Calculated properties

With HSE06 with spin–orbit coupling, we obtain for conduction-band electrons in ordered Bi2Te1.5Se1.5 (Cm, monoclinic) a highest power factor over relaxation time (300 K) of 3.5 ×10¹⁰ W/(m K² s), a highest power factor over relaxation time (600 K) of 9.2 ×10¹⁰ W/(m K² s) and a highest power factor over relaxation time (900 K) of 14 ×10¹⁰ W/(m K² s).
With r2SCAN+rVV10, we obtain for Ba5SeS4 (Immm) a formation energy of -2.43 eV per atom.
With r2SCAN with spin–orbit coupling, we obtain for hole transport in CuN2H6Br (C2/c, monoclinic) a Seebeck coefficient at 600 K (doping 1e+18 per cm³) of 690 μV/K, a Seebeck coefficient at 600 K (doping 1e+19 per cm³) of 491 μV/K, a Seebeck coefficient at 600 K (doping 1e+20 per cm³) of 294 μV/K and a Seebeck coefficient at 600 K (doping 1e+21 per cm³) of 108 μV/K.
Calculations on Rb2Li14Pb3O14 (Immm) with r2SCAN yield a rms displacement at 298 K (Rb, a) of 0.127 Å, a rms displacement at 298 K (Rb, b) of 0.157 Å, a rms displacement at 298 K (Rb, c) of 0.130 Å, a rms displacement at 298 K (Li, a) of 0.099 Å, a rms displacement at 298 K (Li, b) of 0.116 Å and a rms displacement at 298 K (Li, c) of 0.111 Å.
Calculations on SnMn2CaO6 (R3, rhombohedral) (temp. 600 K) with r2SCAN+U yield a cubic forces at classical thermal displacements percent of harmonic of 22, a four phonon percent of heat carrying phonons scattering of 8 and a tunnelling percent of conductivity of 13.
Calculations on conduction-band electrons in Mg3Yb4H14 (P-62m, hexagonal) with HSE06 with spin–orbit coupling yield a Seebeck coefficient at 300 K (doping 1e+18 per cm³) of -608 μV/K, a Seebeck coefficient at 300 K (doping 1e+19 per cm³) of -410 μV/K, a Seebeck coefficient at 300 K (doping 1e+20 per cm³) of -216 μV/K and a Seebeck coefficient at 300 K (doping 1e+21 per cm³) of -52 μV/K.
With r2SCAN, we obtain for C15 V2Ta (Fd-3m, cubic) (remark: without LO-TO splitting) a highest zone-center phonon frequency of 361 cm⁻¹.
With r2SCAN+rVV10, we obtain for AuCaSrSb (F-43m, cubic) a rms displacement along one axis at 0 K (Sr) of 0.045 Å, a rms displacement along one axis at 0 K (Ca) of 0.058 Å, a rms displacement along one axis at 0 K (Au) of 0.051 Å and a rms displacement along one axis at 0 K (Sb) of 0.042 Å.
With r2SCAN+rVV10, we obtain for Ca3Rb4Cl10 (I4/mmm, tetragonal) (remark: has imaginary modes; without LO-TO splitting) a highest zone-center phonon frequency of 307 cm⁻¹.
Calculations on 4H-Au (P6_3/mmc, hexagonal) with r2SCAN yield a plasma energy of 9.0 eV, a root mean square Fermi speed of 1.41 ×10⁶ m/s, a coupling weighted logarithmic mean phonon energy of 8.4 meV, a coupling weighted root mean square phonon energy of 9.8 meV, a lambda times mean square phonon energy of 22 meV² and a phonon energy below which half of lambda lies of 8.6 meV. In experiments on Au (Fm-3m), the plasma energy is 9 eV.
With r2SCAN, we obtain for ZnCu2Sr2O2Se2 (I4/mmm, tetragonal) a formation energy of -1.61 eV per atom.
Calculations on MnSr2O4 (I4/mmm, tetragonal) with r2SCAN+U yield a vibrational free energy (50 K) of 59 meV/atom, a vibrational free energy (100 K) of 57 meV/atom, a vibrational free energy (200 K) of 48 meV/atom, a vibrational free energy (298 K) of 30 meV/atom, a vibrational free energy (600 K) of -61 meV/atom and a vibrational free energy (1000 K) of -239 meV/atom.